According to HSEsol, ZrSPo (Pnma, orthorhombic) has a calculated energy gap of 0.0 eV.